Calculations on the initial uptake of tetrakis(dimethylamido)hafnium after the inhibitor chlorotrimethylsilane (100 Pa; a full layer wherever it stays) on clean Ru(0001) compared with amorphous HfO2 with an OH density of 6.7 nm⁻² (precursor at 10 Pa) with transition-state theory on r2SCAN+rVV10 (no better than guessing on published processes) (remark: this method missed its lab check on sticking probabilities; first steps on ideal surfaces, not a film's selectivity; one patch of a glass that a learned potential made; the limits are for a further step that takes 1 s or no time; this approach missed its lab check on selectivity; uptake on HfO2 is rough; uptake on Ru(0001) may be too high) yield a lower limit of log10 of the uptake rate on Ru(0001) over that on HfO2 (150 °C) of 5.2, a lower limit of log10 of the uptake rate on Ru(0001) over that on HfO2 (250 °C) of 6.4, a upper limit of log10 of the uptake rate on Ru(0001) over that on HfO2 (150 °C) of 18.2 and a upper limit of log10 of the uptake rate on Ru(0001) over that on HfO2 (250 °C) of 17.5.